Computed values

* Ca1 Sr5 Te6 (C2/m, No. 12): r²SCAN+rVV10 compression modulus 37 GPa